Relaxed structures from a DFT study of interstitial H in Ge4Se3S (P-1)

They can include metastable forms and reference structures, such as a clean host or a free molecule. Learned potentials proposed many of the starting structures, and made any amorphous part.

A periodic cell (Ge72HS18Se54, charge -1), relaxed in r2SCAN+rVV10:
145
Lattice="7.2487 8.5952 -10.8559 7.1351 8.7137 10.8612 10.3895 -8.62 10.8881" pbc="T T T"
H 9.798 7.705 -6.828
Ge 8.197 6.985 -6.691
Ge 10.219 9.413 -6.701
Ge 7.545 4.663 -4.133
Ge 12.328 10.407 -4.132
Ge 10.015 7.611 -4.018
Se 10.084 5.062 -3.834
S 12.399 7.976 -3.769
Se 4.701 2.181 -1.623
Se 10.574 2.179 -1.625
Se 7.111 5.094 -1.62
Se 12.998 5.073 -1.617
Se 9.481 7.968 -1.56
Se 11.904 10.861 -1.621
Ge 13.93 1.837 -1.409
Ge 2.176 1.858 -1.418
Ge 8.043 1.865 -1.433
Ge 6.942 7.632 -1.405
Ge 12.855 7.621 -1.409
Ge 11.766 13.4 -1.41
Ge 4.608 4.717 -1.327
Ge 10.483 4.71 -1.338
Ge 9.397 10.519 -1.325
Ge 6.047 1.046 1.397
Ge 11.943 1.06 1.374
Ge 17.783 1.082 1.399
Ge 10.858 6.833 1.366
Ge 16.73 6.833 1.371
Ge 15.664 12.632 1.395
Ge 8.467 3.907 1.459
Ge 14.382 3.915 1.471
Ge 13.297 9.728 1.461
Se 9.437 0.679 1.636
Se 15.278 0.691 1.642
Se 8.345 6.459 1.641
Se 14.221 6.466 1.648
Se 16.648 9.366 1.65
Se 3.551 0.619 1.662
Se 5.943 3.577 1.668
Se 11.846 3.595 1.659
Se 17.715 3.618 1.657
Se 10.768 9.372 1.651
Se 13.153 12.272 1.651
Se 15.629 15.162 1.677
S 4.373 -2.402 3.726
S 10.044 -2.233 3.799
S 15.759 -2.196 3.845
S 8.924 3.545 3.819
S 14.805 3.559 3.834
S 7.845 9.338 3.796
S 13.735 9.346 3.822
Se 6.473 0.652 3.874
Se 12.336 0.704 3.87
Se 18.081 0.833 3.924
Se 11.258 6.499 3.869
Se 17.15 6.501 3.868
Se 16.121 12.277 3.875
Ge 6.69 -1.93 4.063
Ge 12.453 -1.859 4.107
Ge 8.986 1.112 4.13
Ge 14.859 1.119 4.132
Ge 11.307 3.94 4.144
Ge 17.199 3.951 4.144
Ge 7.895 6.911 4.125
Ge 13.788 6.921 4.137
Ge 10.228 9.735 4.132
Ge 16.126 9.729 4.141
Ge 12.673 12.804 4.136
Ge 5.322 3.957 4.15
Ge 6.19 -3.97 6.748
Ge 8.66 -1.003 6.741
Ge 14.546 -1.01 6.735
Ge 10.973 1.798 6.737
Ge 7.556 4.781 6.733
Ge 13.443 4.774 6.73
Ge 19.34 4.755 6.735
Ge 9.888 7.593 6.738
Ge 15.777 7.586 6.739
Ge 18.246 10.537 6.748
Ge 12.359 10.57 6.739
Ge 12.072 -3.974 6.756
Ge 16.856 1.805 6.779
Se 8.717 -3.556 7.026
Se 14.596 -3.564 7.049
Se 7.61 2.226 7.008
Se 13.497 2.223 7.027
Se 12.415 8.008 7.008
Se 18.305 7.987 7.024
S 11.042 -0.626 7.072
S 16.92 -0.617 7.114
Se 19.379 2.212 7.064
S 21.724 5.14 7.098
S 9.947 5.163 7.059
S 15.828 5.159 7.073
S 14.746 10.947 7.06
S 20.633 10.914 7.081
Se 9.21 -6.429 9.247
Se 11.629 -3.532 9.246
Se 14.002 -0.658 9.229
Se 8.127 -0.644 9.231
Se 10.53 2.252 9.226
Se 7.044 5.131 9.232
Se 12.916 5.121 9.217
Se 18.794 5.115 9.231
Se 9.463 8.027 9.234
Se 15.333 8.036 9.228
Se 21.222 8.011 9.245
Se 16.407 2.257 9.266
Ge 11.478 -0.988 9.443
Ge 10.387 4.796 9.427
Ge 16.269 4.8 9.44
Ge 9.121 -3.893 9.532
Ge 8.019 1.894 9.511
Ge 13.9 1.873 9.529
Ge 18.711 7.646 9.529
Ge 6.948 7.665 9.516
Ge 12.824 7.658 9.507
Ge 15.362 -1.778 12.237
Ge 14.331 3.957 12.194
Ge 20.152 3.998 12.234
Ge 10.907 6.808 12.236
Ge 11.94 1.022 12.284
Ge 17.808 1.074 12.313
Ge 16.79 6.849 12.286
Ge 13.026 -4.68 12.397
Se 11.817 3.56 12.435
Se 14.271 6.501 12.436
Ge 22.585 6.831 12.396
Se 12.848 -2.119 12.461
Se 15.282 0.761 12.506
Se 17.642 3.617 12.498
Se 20.031 6.533 12.469
S 13.39 -4.928 14.714
Se 15.768 -2.094 14.74
S 12.377 0.705 14.659
Se 14.694 3.649 14.709
Se 20.537 3.653 14.739
Ge 11.452 3.942 14.922
Ge 12.446 -1.741 14.957
Ge 14.751 1.089 14.996
Ge 17.23 4.067 14.991
Ge 14.407 -1.036 17.612
Ge 16.88 1.936 17.62
Se 16.932 -0.618 17.896
S 19.263 2.315 17.954

A periodic cell (Ge32HS8Se24, charge +1), relaxed in r2SCAN+rVV10 with forces of up to 0.42 eV/Å left:
65
Lattice="-11.7588 0.0165 -0.0215 3.5389 -2.9523 -10.8487 -3.7098 -11.5476 0.0072" pbc="T T T"
Ge -11.772 -13.404 -9.571
Ge -5.884 -13.423 -9.565
Ge -1.014 -7.622 -9.563
Ge -9.319 -10.581 -9.46
Ge -3.452 -10.632 -9.476
Ge -6.967 -7.668 -9.514
Ge 1.332 -4.773 -9.459
Ge -4.525 -4.769 -9.435
Se -7.05 -5.129 -9.313
Se -8.379 -13.804 -9.249
Se -2.506 -13.796 -9.226
Se -5.977 -10.896 -9.242
Se -0.085 -10.898 -9.236
Se -3.534 -8.055 -9.244
Se -9.441 -8.043 -9.249
Se -1.181 -5.108 -9.224
S -8.871 -10.919 -7.08
S -3.003 -10.885 -7.1
Se -0.668 -7.981 -7.053
S -9.939 -5.127 -7.112
S -4.111 -5.095 -7.06
Se -7.629 -2.226 -7.076
Se -1.761 -2.195 -7.054
Se -6.563 -7.977 -7.017
Ge -7.538 -4.781 -6.866
Ge -0.613 -10.521 -6.757
Ge -8.826 -13.327 -6.74
Ge -2.953 -13.295 -6.736
Ge -6.489 -10.549 -6.746
Ge -9.912 -7.532 -6.749
Ge -1.703 -4.727 -6.731
Ge -4.083 -7.471 -6.644
H -8.699 -3.768 -4.898
Ge -10.239 -9.724 -4.158
Ge -7.894 -6.943 -4.153
Ge -3.138 -1.167 -4.181
Ge -12.756 -12.529 -4.144
Ge -4.353 -9.724 -4.139
Ge -2.026 -6.936 -4.127
Ge -5.454 -3.985 -4.126
Ge 0.256 -3.943 -4.117
Se -4.324 -12.272 -3.867
Se -11.278 -6.462 -3.867
Se -5.367 -6.527 -3.876
Se -10.218 -12.265 -3.847
S -7.853 -9.342 -3.821
S -1.97 -9.345 -3.798
S -3.077 -3.585 -3.819
S -9.118 -3.42 -3.675
Se -4.884 -9.376 -1.655
Se -10.775 -9.337 -1.672
Se -11.864 -3.543 -1.661
Se -9.474 -0.654 -1.665
Se -3.579 -0.688 -1.686
Se -8.317 -6.553 -1.615
Se -2.465 -6.45 -1.641
Se -5.871 -3.611 -1.598
Ge -13.292 -9.664 -1.438
Ge -7.411 -9.704 -1.437
Ge -4.95 -6.855 -1.357
Ge -10.84 -6.816 -1.356
Ge -2.631 -3.915 -1.42
Ge -0.224 -1.024 -1.363
Ge -6.067 -1.078 -1.348
Ge -8.172 -4.21 -0.69

A periodic cell (Ge32HS8Se24, charge +1), relaxed in r2SCAN+rVV10 with forces of up to 0.24 eV/Å left:
65
Lattice="-11.7588 0.0165 -0.0215 3.5389 -2.9523 -10.8487 -3.7098 -11.5476 0.0072" pbc="T T T"
Ge -11.78 -13.45 -9.467
Ge -5.912 -13.431 -9.485
Ge -6.991 -7.651 -9.504
Ge -1.115 -7.67 -9.504
Ge -9.322 -10.563 -9.365
Ge -3.481 -10.563 -9.422
Ge -4.549 -4.787 -9.401
Ge 1.333 -4.814 -9.396
Se -8.411 -13.798 -9.191
Se -2.515 -13.823 -9.188
Se -5.999 -10.903 -9.195
Se -0.094 -10.93 -9.186
Se -9.488 -8.034 -9.2
Se -3.618 -8.032 -9.206
Se -7.069 -5.126 -9.195
Se -1.189 -5.141 -9.193
S -8.889 -10.913 -6.991
S -3.015 -10.923 -7.048
Se -6.556 -7.982 -7.001
Se -0.686 -8.001 -6.997
S -9.989 -5.147 -7.043
S -4.099 -5.145 -7.034
Se -7.637 -2.221 -6.964
Se -1.759 -2.216 -6.993
Ge -8.816 -13.344 -6.679
Ge -2.957 -13.332 -6.704
Ge -6.489 -10.519 -6.701
Ge -0.633 -10.539 -6.725
Ge -9.932 -7.558 -6.71
Ge -4.036 -7.562 -6.706
Ge -7.601 -4.778 -6.7
Ge -1.715 -4.76 -6.705
Ge -10.155 -9.803 -4.265
Ge -8.935 -1.241 -4.296
Ge -4.491 -9.732 -4.088
Ge -7.931 -6.946 -4.147
Ge -2.09 -6.816 -4.086
Ge -5.459 -3.965 -4.124
Ge 0.411 -3.93 -4.11
Ge -3.156 -1.164 -4.129
S -2.036 -9.308 -3.851
Se -10.16 -12.316 -3.816
Se -4.35 -12.253 -3.813
S -7.825 -9.368 -3.783
Se -11.333 -6.453 -3.825
Se -5.429 -6.51 -3.811
S -8.943 -3.602 -3.8
S -3.076 -3.574 -3.773
Ge -13.038 -9.901 -1.838
Se -10.743 -9.334 -1.684
Se -9.452 -0.703 -1.686
Se -4.904 -9.349 -1.596
Se -8.402 -6.465 -1.63
Se -2.51 -6.44 -1.594
Se -5.976 -3.61 -1.621
Se -11.877 -3.529 -1.632
Se -3.554 -0.699 -1.609
Ge -7.409 -9.714 -1.382
Ge -8.493 -3.937 -1.408
Ge -2.644 -3.9 -1.387
Ge -10.907 -6.763 -1.323
Ge -5.015 -6.807 -1.3
Ge -6.044 -1.09 -1.277
Ge -0.249 -1.022 -1.315
H -13.806 -9.238 -0.672

A periodic cell (Ge72HS18Se54, charge +1), relaxed in r2SCAN+rVV10:
145
Lattice="7.2487 8.5952 -10.8559 7.1351 8.7137 10.8612 10.3895 -8.62 10.8881" pbc="T T T"
S 5.513 6.369 -7.073
Se 7.841 9.304 -6.994
Ge 7.897 6.748 -6.737
Ge 7.562 4.628 -4.13
Ge 10.028 7.599 -4.135
Se 10.076 5.044 -3.85
S 12.413 7.973 -3.797
Ge 2.457 1.618 -1.856
Se 4.758 2.187 -1.706
Se 9.505 7.936 -1.651
Se 10.603 2.156 -1.646
Se 7.089 5.068 -1.637
Se 12.993 5.074 -1.626
Se 11.921 10.85 -1.635
Ge 8.103 1.803 -1.43
Ge 13.936 1.824 -1.406
Ge 10.489 4.697 -1.352
Ge 4.578 4.783 -1.375
Ge 6.977 7.623 -1.441
Ge 12.851 7.617 -1.431
Ge 9.413 10.476 -1.356
Ge 11.767 13.389 -1.443
Ge 10.864 6.816 1.346
Ge 15.665 12.595 1.347
Ge 6.066 1.046 1.364
Ge 11.947 1.04 1.361
Ge 17.828 1.019 1.412
Ge 8.498 3.903 1.424
Ge 14.386 3.895 1.445
Ge 16.748 6.809 1.362
Ge 13.308 9.677 1.427
Se 3.557 0.69 1.611
Se 9.438 0.672 1.623
Se 5.968 3.584 1.633
Se 8.358 6.447 1.612
Se 14.242 6.437 1.632
Se 16.654 9.347 1.65
Se 10.776 9.357 1.619
Se 13.157 12.217 1.613
Se 15.568 15.133 1.637
Se 15.323 0.661 1.652
Se 11.856 3.577 1.651
Se 17.741 3.565 1.681
S 4.14 -2.218 3.801
S 10.017 -2.227 3.804
S 14.814 3.54 3.814
S 3.065 3.56 3.811
S 8.935 3.55 3.79
Se 5.4 6.489 3.841
S 7.87 9.325 3.776
S 13.74 9.317 3.804
Se 10.191 12.245 3.831
Se 16.062 12.247 3.845
Se 6.471 0.711 3.854
Se 12.347 0.694 3.863
Se 11.276 6.475 3.86
Se 17.148 6.471 3.862
Ge 12.396 -1.853 4.139
Ge 6.522 -1.842 4.129
Ge 3.125 1.125 4.109
Ge 8.995 1.123 4.111
Ge 14.872 1.113 4.138
Ge 5.452 3.935 4.123
Ge 11.319 3.915 4.131
Ge 7.92 6.899 4.088
Ge 13.812 6.886 4.116
Ge 10.252 9.697 4.086
Ge 16.128 9.696 4.129
Ge 12.714 12.66 4.092
Ge 17.197 3.919 4.159
Ge 9.974 7.496 6.6
Ge 12.462 10.489 6.601
Ge 6.186 -3.975 6.742
Ge 8.663 -1.005 6.723
Ge 14.551 -0.985 6.733
Ge 5.104 1.806 6.734
Ge 11.004 1.783 6.729
Ge 13.481 4.737 6.717
Ge 19.34 4.745 6.742
Ge 7.579 4.766 6.708
Ge 15.809 7.547 6.729
Ge 18.264 10.517 6.721
Ge 12.063 -3.869 6.771
Ge 16.878 1.791 6.759
Ge 21.637 7.55 6.752
Se 8.714 -3.558 7.015
Se 14.579 -3.543 7.018
Se 7.632 2.226 7.012
Se 13.527 2.188 7.02
Se 19.401 2.197 7.034
S 9.981 5.12 7.039
Se 12.478 7.95 6.986
Se 18.328 7.97 7.022
S 11.051 -0.641 7.07
S 16.929 -0.638 7.081
S 15.858 5.124 7.064
S 21.722 5.131 7.078
S 14.787 10.9 7.057
S 20.644 10.906 7.084
Se 9.212 -6.43 9.216
Se 11.615 -3.529 9.25
Se 8.132 -0.658 9.207
Se 14.019 -0.678 9.227
Se 10.554 2.226 9.234
Se 7.053 5.142 9.198
Se 12.953 5.086 9.211
Se 18.815 5.091 9.231
Se 9.455 7.968 9.183
Se 15.369 7.985 9.23
Se 21.23 7.998 9.25
Se 16.435 2.229 9.251
Ge 11.486 -0.983 9.444
Ge 10.434 4.752 9.413
Ge 16.288 4.769 9.438
Ge 9.099 -3.887 9.515
Ge 8.041 1.876 9.51
Ge 13.932 1.862 9.528
Ge 12.87 7.613 9.512
Ge 18.717 7.625 9.528
Ge 6.876 7.67 9.484
H 12.066 -6.34 10.173
Ge 15.375 -1.791 12.237
Ge 14.289 3.989 12.217
Ge 20.166 3.977 12.224
Ge 13.026 -4.703 12.348
Ge 11.932 1.078 12.299
Ge 17.81 1.073 12.3
Ge 16.719 6.845 12.297
Ge 22.599 6.836 12.315
Ge 10.849 6.863 12.303
Se 12.87 -2.165 12.512
Se 15.283 0.744 12.522
Se 11.784 3.618 12.486
Se 17.661 3.61 12.5
Se 14.191 6.526 12.506
Se 20.075 6.513 12.526
S 12.369 0.721 14.669
Se 14.693 3.649 14.717
Ge 12.422 -1.707 14.995
Ge 14.748 1.101 14.998
Ge 11.338 4.066 14.973
Ge 17.218 4.061 14.979
Ge 16.786 1.92 17.608
Se 16.917 -0.609 17.878
S 19.24 2.337 17.862

A periodic cell (Ge32HS8Se24, charge -1), relaxed in r2SCAN+rVV10:
65
Lattice="-11.7588 0.0165 -0.0215 3.5389 -2.9523 -10.8487 -3.7098 -11.5476 0.0072" pbc="T T T"
Ge -11.748 -13.405 -9.561
Ge -6.971 -7.651 -9.567
Ge -5.862 -13.419 -9.51
Ge -1.087 -7.651 -9.506
Ge -4.536 -4.779 -9.47
Ge -3.446 -10.55 -9.423
Ge -9.349 -10.541 -9.414
Ge 1.357 -4.783 -9.422
Se -8.363 -13.799 -9.21
Se -2.482 -13.801 -9.18
Se -5.958 -10.892 -9.2
Se -0.096 -10.891 -9.191
Se -9.475 -8.018 -9.225
Se -3.588 -8.02 -9.204
Se -7.056 -5.118 -9.233
Se -1.164 -5.122 -9.199
S -8.865 -10.899 -7.057
S -9.953 -5.124 -7.06
S -4.082 -5.118 -7.077
S -2.989 -10.903 -7.041
Se -6.557 -7.971 -7.045
Se -0.668 -7.98 -7.005
Se -7.616 -2.203 -7.048
Se -1.737 -2.197 -7.004
Ge -8.813 -13.321 -6.719
Ge -2.929 -13.315 -6.67
Ge -12.366 -10.508 -6.714
Ge -6.478 -10.502 -6.71
Ge -9.901 -7.537 -6.714
Ge -4.047 -7.528 -6.703
Ge -7.566 -4.743 -6.73
Ge -1.702 -4.74 -6.709
Ge -6.838 -12.576 -4.11
Ge -10.214 -9.739 -4.097
Ge -4.357 -9.66 -4.053
Ge -7.97 -6.876 -4.119
Ge -2.131 -6.816 -4.12
Ge -11.323 -3.976 -4.125
Ge -5.489 -3.865 -4.138
Ge -9.01 -1.189 -4.078
Se -10.171 -12.297 -3.852
Se -5.444 -6.432 -3.92
Se -4.308 -12.204 -3.802
S -7.832 -9.315 -3.827
Se -11.35 -6.508 -3.821
S -8.934 -3.633 -3.818
S -3.102 -3.438 -3.826
S -1.989 -9.207 -3.714
Se -8.322 -6.462 -1.66
Se -2.714 -6.215 -1.675
Se -11.893 -3.569 -1.662
Se -10.61 -9.483 -1.594
Se -4.905 -9.234 -1.603
Se -5.973 -3.566 -1.64
Se -9.388 -0.761 -1.649
Se -3.562 -0.591 -1.622
H -12.65 -7.746 -1.502
Ge -2.692 -3.742 -1.456
Ge -7.421 -9.597 -1.44
Ge -13.166 -9.396 -1.367
Ge -5.198 -6.674 -1.407
Ge -8.505 -3.957 -1.436
Ge -11.051 -6.985 -1.315
Ge -0.078 -1.058 -1.315
Ge -6.066 -1.024 -1.346

A periodic cell (Ge32HS8Se24, charge +1), relaxed in HSE06 with forces of up to 0.34 eV/Å left:
65
Lattice="-11.7588 0.0165 -0.0215 3.5389 -2.9523 -10.8487 -3.7098 -11.5476 0.0072" pbc="T T T"
H -11.22 -13.813 -10.219
Ge -5.886 -13.381 -9.562
Ge -6.936 -7.653 -9.55
Ge -1.092 -7.612 -9.549
Ge -4.485 -4.786 -9.453
Ge -9.236 -10.577 -9.433
Ge -3.456 -10.51 -9.446
Ge 1.413 -4.848 -9.427
Se -7.01 -5.122 -9.251
Se -8.357 -13.791 -9.241
Se -2.523 -13.818 -9.158
Se -5.97 -10.857 -9.231
Se -9.438 -8.053 -9.237
Se -3.583 -7.984 -9.228
Se -1.117 -5.095 -9.219
Ge -12 -13.201 -9.085
Se -0.067 -10.859 -9.149
S -8.825 -10.921 -7.067
S -9.897 -5.181 -7.09
S -4.052 -5.123 -7.085
S -3.044 -10.85 -7.043
Se -6.526 -7.956 -7.038
Se -0.662 -7.942 -7.029
Se -1.776 -2.175 -7.045
Se -7.543 -2.247 -6.928
Ge -7.517 -4.863 -6.774
Ge -8.68 -13.311 -6.742
Ge -6.449 -10.493 -6.73
Ge -9.881 -7.584 -6.732
Ge -4.007 -7.527 -6.72
Ge -1.682 -4.721 -6.729
Ge -3.033 -13.23 -6.563
Ge -0.689 -10.432 -6.602
Ge -10.211 -9.73 -4.125
Ge -4.351 -9.709 -4.137
Ge -7.895 -6.922 -4.139
Ge -2.012 -6.906 -4.144
Ge -5.424 -3.951 -4.116
Ge -11.28 -3.949 -4.14
Ge -3.114 -1.156 -4.136
Ge -8.98 -1.135 -4.094
Se -4.296 -12.269 -3.882
Se -11.247 -6.486 -3.866
Se -5.376 -6.495 -3.855
Se -10.169 -12.268 -3.83
S -7.835 -9.327 -3.805
S -1.957 -9.324 -3.83
S -3.041 -3.559 -3.797
S -8.91 -3.542 -3.785
Se -4.863 -9.362 -1.655
Se -10.75 -9.342 -1.655
Se -11.831 -3.573 -1.674
Se -2.456 -6.458 -1.646
Se -8.331 -6.447 -1.648
Se -5.942 -3.582 -1.634
Se -9.425 -0.653 -1.631
Se -3.526 -0.675 -1.648
Ge -13.27 -9.653 -1.488
Ge -7.379 -9.688 -1.446
Ge -10.828 -6.811 -1.366
Ge -4.953 -6.837 -1.365
Ge -8.465 -3.915 -1.42
Ge -2.593 -3.928 -1.436
Ge -0.173 -1.071 -1.389
Ge -6.019 -1.055 -1.339

A periodic cell (Ge32HS8Se24, charge -1), relaxed in HSE06:
65
Lattice="-11.7588 0.0165 -0.0215 3.5389 -2.9523 -10.8487 -3.7098 -11.5476 0.0072" pbc="T T T"
Ge -1.065 -7.7 -9.562
Ge -11.802 -13.365 -9.542
Ge -5.894 -13.449 -9.486
Ge -6.979 -7.582 -9.505
Ge -4.451 -4.86 -9.499
Ge -3.445 -10.656 -9.443
Ge -9.293 -10.484 -9.363
Se -1.134 -5.155 -9.35
Ge 1.401 -4.834 -9.393
Se -2.528 -13.812 -9.254
Se -3.562 -8.128 -9.297
Se -9.477 -7.928 -9.264
Se -8.378 -13.886 -9.216
Se -5.97 -10.928 -9.214
Se -0.093 -10.852 -9.231
Se -6.98 -5.06 -9.213
S -3.841 -5.333 -7.178
S -2.996 -10.961 -7.081
S -8.908 -10.786 -7.066
S -10.106 -5.096 -7.093
Se -6.491 -7.95 -7.036
Se -0.692 -7.982 -7.049
Se -1.738 -2.305 -7.026
Se -7.764 -2.067 -7.025
Ge -1.484 -4.88 -6.853
H -5.678 -3.803 -6.877
Ge -2.944 -13.383 -6.759
Ge -0.62 -10.523 -6.752
Ge -3.928 -7.681 -6.813
Ge -9.932 -7.427 -6.772
Ge -6.594 -10.492 -6.743
Ge -7.264 -4.519 -6.718
Ge -5.255 -2.085 -6.741
Ge -10.252 -9.716 -4.171
Ge -7.922 -6.909 -4.199
Ge -2.033 -6.942 -4.163
Ge -3.134 -1.165 -4.184
Ge -9.021 -1.129 -4.152
Ge -4.372 -9.75 -4.15
Ge 0.439 -3.968 -4.148
Ge -5.446 -3.953 -4.048
Se -10.212 -12.255 -3.835
Se -4.328 -12.287 -3.838
S -7.872 -9.314 -3.818
S -1.992 -9.343 -3.791
Se -11.277 -6.491 -3.848
Se -5.394 -6.49 -3.84
S -3.076 -3.567 -3.759
S -8.957 -3.534 -3.796
Se -4.905 -9.366 -1.658
Se -10.78 -9.345 -1.665
Se -2.474 -6.465 -1.666
Se -8.363 -6.436 -1.684
Se -11.853 -3.571 -1.673
Se -9.456 -0.661 -1.66
Se -3.581 -0.66 -1.686
Se -5.996 -3.567 -1.608
Ge -13.297 -9.675 -1.442
Ge -7.431 -9.684 -1.449
Ge -8.523 -3.912 -1.434
Ge -2.603 -3.937 -1.4
Ge -10.849 -6.821 -1.338
Ge -4.97 -6.843 -1.348
Ge -0.193 -1.065 -1.337
Ge -6.069 -1.023 -1.344

A periodic cell (Ge32HS8Se24, charge +1), relaxed in DD-RSH-CAM with forces of up to 0.40 eV/Å left:
65
Lattice="-11.7588 0.0165 -0.0215 3.5389 -2.9523 -10.8487 -3.7098 -11.5476 0.0072" pbc="T T T"
H -11.218 -13.815 -10.225
Ge -5.89 -13.381 -9.576
Ge -6.939 -7.652 -9.563
Ge -1.096 -7.611 -9.563
Ge -3.455 -10.513 -9.45
Ge -4.484 -4.79 -9.457
Ge -9.236 -10.582 -9.437
Ge 1.417 -4.851 -9.431
Se -7.012 -5.119 -9.252
Se -8.362 -13.793 -9.24
Se -2.526 -13.82 -9.157
Se -5.973 -10.854 -9.232
Se -9.441 -8.055 -9.235
Se -3.587 -7.985 -9.225
Se -1.118 -5.092 -9.22
Ge -12 -13.201 -9.09
Se -0.068 -10.854 -9.148
S -8.825 -10.92 -7.061
S -9.896 -5.178 -7.084
S -4.053 -5.121 -7.079
S -3.044 -10.847 -7.038
Se -6.531 -7.953 -7.038
Se -0.665 -7.936 -7.031
Se -1.782 -2.174 -7.046
Se -7.547 -2.244 -6.923
Ge -7.517 -4.862 -6.764
Ge -8.681 -13.31 -6.73
Ge -6.45 -10.493 -6.719
Ge -9.883 -7.58 -6.72
Ge -4.009 -7.523 -6.707
Ge -1.683 -4.72 -6.718
Ge -0.689 -10.429 -6.588
Ge -3.036 -13.227 -6.546
Ge -7.893 -6.926 -4.153
Ge -2.01 -6.908 -4.158
Ge -11.278 -3.951 -4.152
Ge -10.21 -9.731 -4.137
Ge -4.352 -9.708 -4.148
Ge -5.424 -3.952 -4.127
Ge -3.114 -1.16 -4.149
Ge -8.979 -1.138 -4.103
Se -4.293 -12.271 -3.883
Se -11.243 -6.489 -3.866
Se -5.371 -6.497 -3.855
Se -10.166 -12.271 -3.828
S -7.834 -9.33 -3.811
S -1.957 -9.327 -3.836
S -3.041 -3.562 -3.801
S -8.908 -3.544 -3.789
Se -4.859 -9.366 -1.653
Se -10.748 -9.344 -1.656
Se -8.327 -6.446 -1.652
Se -11.828 -3.576 -1.675
Se -3.522 -0.673 -1.652
Se -2.453 -6.457 -1.649
Se -5.939 -3.585 -1.632
Se -9.422 -0.652 -1.632
Ge -13.271 -9.649 -1.485
Ge -7.379 -9.685 -1.442
Ge -10.825 -6.811 -1.354
Ge -4.95 -6.839 -1.353
Ge -8.465 -3.912 -1.414
Ge -2.594 -3.925 -1.431
Ge -0.171 -1.073 -1.378
Ge -6.016 -1.055 -1.326

A periodic cell (Ge32HS8Se24, charge -1), relaxed in DD-RSH-CAM:
65
Lattice="-11.7588 0.0165 -0.0215 3.5389 -2.9523 -10.8487 -3.7098 -11.5476 0.0072" pbc="T T T"
Ge -11.803 -13.365 -9.553
Ge -1.066 -7.701 -9.573
Ge -5.894 -13.45 -9.496
Ge -6.98 -7.584 -9.516
Ge -4.45 -4.861 -9.501
Ge -3.442 -10.659 -9.446
Ge -9.293 -10.487 -9.366
Se -1.134 -5.153 -9.352
Ge 1.405 -4.836 -9.396
Se -2.532 -13.812 -9.254
Se -3.564 -8.128 -9.296
Se -9.48 -7.929 -9.263
Se -8.38 -13.883 -9.22
Se -5.972 -10.926 -9.214
Se -0.095 -10.85 -9.232
Se -6.985 -5.059 -9.218
S -3.841 -5.329 -7.17
S -2.996 -10.96 -7.075
S -8.912 -10.793 -7.061
S -10.101 -5.091 -7.088
Se -0.694 -7.978 -7.048
Se -6.493 -7.949 -7.036
Se -1.743 -2.304 -7.024
Se -7.768 -2.064 -7.023
H -5.68 -3.801 -6.879
Ge -3.926 -7.678 -6.802
Ge -9.93 -7.425 -6.76
Ge -1.481 -4.882 -6.845
Ge 0.766 -1.835 -6.754
Ge -6.595 -10.494 -6.734
Ge -0.62 -10.524 -6.741
Ge -7.269 -4.522 -6.713
Ge -5.252 -2.081 -6.735
Ge -4.372 -9.751 -4.159
Ge -10.252 -9.716 -4.18
Ge -7.922 -6.91 -4.212
Ge -2.033 -6.944 -4.174
Ge 0.438 -3.968 -4.157
Ge -3.135 -1.166 -4.196
Ge -9.022 -1.131 -4.163
Ge -5.446 -3.953 -4.054
Se -10.209 -12.257 -3.834
Se -4.325 -12.29 -3.838
S -7.871 -9.315 -3.824
S -1.99 -9.345 -3.797
Se -11.273 -6.494 -3.848
Se -5.39 -6.493 -3.84
S -3.075 -3.568 -3.762
S -8.957 -3.536 -3.801
Se -4.904 -9.368 -1.656
Se -10.778 -9.346 -1.663
Se -2.47 -6.465 -1.666
Se -8.36 -6.435 -1.685
Se -11.85 -3.573 -1.671
Se -9.453 -0.662 -1.66
Se -3.578 -0.659 -1.688
Se -5.995 -3.568 -1.606
Ge -13.299 -9.673 -1.439
Ge -7.434 -9.681 -1.446
Ge -8.526 -3.908 -1.43
Ge -2.605 -3.934 -1.395
Ge -10.848 -6.82 -1.327
Ge -4.968 -6.843 -1.338
Ge -0.193 -1.064 -1.327
Ge -6.068 -1.021 -1.333
